At the PBEsol level, the (11$\bar{2}$0) surface plane of Zn$_2$SSe [R3m] (thickness t = 7.8 Å) shows an ionization energy of 5.87 eV.

At the PBEsol level, the (1 0 0) surface plane of Ti$_5$VN$_6$ [C2/m] (thickness t = 6.3 Å) shows a density of states within about 0.2 eV of the Fermi level of 0.430 states/eV per atom.

At the RPBE level, the (0 1 0) surface plane of orthorhombic W$_2$C (thickness t = 6.0 Å) shows a density of states within about 0.2 eV of the Fermi level of 0.633 states/eV per atom.

At the PBEsol level, the (11$\bar{2}$0) surface plane of Al$_2$PAs [P3m1] (thickness t = 9.9 Å) shows an electron affinity of 3.97 eV.